* barium phosphide BaP [P-62m]: r2SCAN+rVV10 u_rms of Ba along c at 298 K 0.109 Å, 298 K rms displacement ⟨u_⊥c²⟩^(1/2) of barium atoms 0.107 Å, u_rms of P along c at 298 K 0.104 Å, 298 K rms displacement ⟨u_⊥c²⟩^(1/2) of phosphorus atoms 0.119 Å
* smithsonite (ZnCO3) [R-3c]: r2SCAN meta-GGA u_rms of Zn along c at 298 K 0.084 Å, 298 K rms displacement ⟨u_⊥c²⟩^(1/2) of zinc atoms 0.078 Å, u_rms of C along c at 298 K 0.076 Å, 298 K rms displacement ⟨u_⊥c²⟩^(1/2) of carbon atoms 0.068 Å, u_rms of O along c at 298 K 0.095 Å, 298 K rms displacement ⟨u_⊥c²⟩^(1/2) of oxygen atoms 0.075 Å
* NiRhTeO6 [P42nm]: r2SCAN+U u_rms of Ni along c at 298 K 0.053 Å, 298 K rms displacement ⟨u_⊥c²⟩^(1/2) of nickel atoms 0.062 Å, u_rms of Rh along c at 298 K 0.045 Å, 298 K rms displacement ⟨u_⊥c²⟩^(1/2) of rhodium atoms 0.049 Å, u_rms of Te along c at 298 K 0.046 Å, 298 K rms displacement ⟨u_⊥c²⟩^(1/2) of tellurium atoms 0.050 Å
* CaSbF5 [P2_1/c]: r2SCAN meta-GGA root-mean-square displacement of fluorine atoms along a at 298 K 0.150 Å, rms displacement of F along the b axis at 298 K 0.144 Å, u_rms of F along c at 298 K 0.130 Å
* La5O2NS4 [C2/m]: r2SCAN meta-GGA root-mean-square displacement of lanthanum atoms along a at 298 K 0.077 Å, rms displacement of La along the b axis at 298 K 0.074 Å, u_rms of La along c at 298 K 0.082 Å, root-mean-square displacement of oxygen atoms along a at 298 K 0.091 Å, rms displacement of O along the b axis at 298 K 0.087 Å, u_rms of O along c at 298 K 0.088 Å
* C12H12Ag2CoN8 [P-42_1c]: r2SCAN+rVV10 u_rms of N along c at 298 K 0.145 Å, 298 K rms displacement ⟨u_⊥c²⟩^(1/2) of nitrogen atoms 0.138 Å, u_rms of H along c at 298 K 0.223 Å, 298 K rms displacement ⟨u_⊥c²⟩^(1/2) of hydrogen atoms 0.211 Å
* Mg2SrBa3Si4O14 [Cm]: r2SCAN meta-GGA root-mean-square displacement of magnesium atoms along a at 298 K 0.074 Å, rms displacement of Mg along the b axis at 298 K 0.076 Å, u_rms of Mg along c at 298 K 0.086 Å, root-mean-square displacement of silicon atoms along a at 298 K 0.072 Å, rms displacement of Si along the b axis at 298 K 0.072 Å, u_rms of Si along c at 298 K 0.070 Å
* tetragonal barium dioxide: r2SCAN meta-GGA u_rms of Ba along c at 298 K 0.092 Å, 298 K rms displacement ⟨u_⊥c²⟩^(1/2) of barium atoms 0.085 Å, u_rms of O along c at 298 K 0.086 Å, 298 K rms displacement ⟨u_⊥c²⟩^(1/2) of oxygen atoms 0.122 Å
* yttrium tantalum oxide Y3TaO7 [C222_1]: r2SCAN meta-GGA root-mean-square displacement of oxygen atoms along a at 298 K 0.102 Å, rms displacement of O along the b axis at 298 K 0.086 Å, u_rms of O along c at 298 K 0.080 Å
* Sr2CoTeO6 [P21/c]: r2SCAN+U root-mean-square displacement of tellurium atoms along a at 298 K 0.055 Å, rms displacement of Te along the b axis at 298 K 0.055 Å, u_rms of Te along c at 298 K 0.056 Å, root-mean-square displacement of oxygen atoms along a at 298 K 0.091 Å, rms displacement of O along the b axis at 298 K 0.097 Å, u_rms of O along c at 298 K 0.093 Å
* Dy3WO6(BO3) [P63]: r2SCAN meta-GGA u_rms of O along c at 298 K 0.082 Å, 298 K rms displacement ⟨u_⊥c²⟩^(1/2) of oxygen atoms 0.082 Å
* silver manganese tin sulfide AgMnSnS4 [Imma]: r2SCAN meta-GGA root-mean-square displacement of silver atoms along a at 298 K 0.148 Å, rms displacement of Ag along the b axis at 298 K 0.121 Å, u_rms of Ag along c at 298 K 0.118 Å, root-mean-square displacement of manganese atoms along a at 298 K 0.095 Å, rms displacement of Mn along the b axis at 298 K 0.091 Å, u_rms of Mn along c at 298 K 0.121 Å